orthorhombic AgCs4Br3 [Cmmm] was studied in r2SCAN+rVV10, where its nearest-neighbour bond length d(Cs–Br) equals 3.59 angstrom and its nearest-neighbour bond length d(Cs–Ag) equals 3.68 angstrom.

orthorhombic CdAgCs2Cl5 [Cmc21] was studied in r2SCAN+rVV10, where its nearest-neighbour bond length d(Ag–Cl) equals 2.45 angstrom, its nearest-neighbour bond length d(Cd–Cl) equals 2.54 angstrom and its nearest-neighbour bond length d(Cs–Cl) equals 3.33 angstrom.

rhombohedral AlCuPdSr [R3m] was studied in r²SCAN, where its nearest-neighbour bond length d(Pd–Al) equals 2.53 angstrom, its nearest-neighbour bond length d(Cu–Al) equals 2.54 angstrom and its nearest-neighbour bond length d(Sr–Cu) equals 3.05 angstrom.

Within r²SCAN, orthorhombic AuMnCr2N [Pmm2] is found to have a nearest-neighbour bond length d(Cr–N) of 2.00 angstrom, a nearest-neighbour bond length d(Mn–N) of 2.02 angstrom and a nearest-neighbour bond length d(Mn–Au) of 2.76 angstrom.

rhombohedral AgPt8Sr3 [R3m] was studied in r²SCAN, where its Pt–Pt nearest-neighbor distance equals 2.70 angstrom, its nearest-neighbour bond length d(Sr–Pt) equals 3.09 angstrom and its nearest-neighbour bond length d(Pt–Ag) equals 3.11 angstrom.

Within r²SCAN, Pd2GeO6 [Pnnm] is found to have a nearest-neighbour bond length d(Ge–O) of 1.89 angstrom and a nearest-neighbour bond length d(Pd–O) of 1.99 angstrom.

Y2Ir2Sn [C2/c] was studied in r²SCAN, where its Ir–Ir nearest-neighbor distance equals 2.52 angstrom, its nearest-neighbour bond length d(Ir–Sn) equals 2.71 angstrom and its nearest-neighbour bond length d(Y–Ir) equals 2.92 angstrom.

Within r2SCAN+rVV10, triclinic C12H8BrCuN2 [P-1] is found to have a nearest-neighbour bond length d(H–C) of 1.08 angstrom, a C–C nearest-neighbor distance of 1.21 angstrom, a nearest-neighbour bond length d(N–C) of 1.34 angstrom, a nearest-neighbour bond length d(N–Cu) of 1.95 angstrom and a nearest-neighbour bond length d(Cu–Br) of 2.52 angstrom.

Within r²SCAN, Ca2Pd2Pt [C2/c] is found to have a nearest-neighbour bond length d(Pd–Pt) of 2.67 angstrom and a nearest-neighbour bond length d(Ca–Pd) of 2.90 angstrom.

Within r²SCAN, monoclinic Ti5CsSe8 [C2/m] is found to have a nearest-neighbour bond length d(Ti–Se) of 2.51 angstrom and a nearest-neighbour bond length d(Cs–Se) of 3.62 angstrom.

Within r²SCAN, tetragonal Fe2TaSc [P4/mmm] is found to have a nearest-neighbour bond length d(Ta–Fe) of 2.60 angstrom and a nearest-neighbour bond length d(Sc–Fe) of 2.74 angstrom.

Within r²SCAN, monoclinic In3AuSr2 [Cm] is found to have a nearest-neighbour bond length d(Au–In) of 2.82 angstrom, an In–In nearest-neighbor distance of 2.93 angstrom, a nearest-neighbour bond length d(Sr–In) of 3.36 angstrom and a nearest-neighbour bond length d(Sr–Au) of 3.39 angstrom.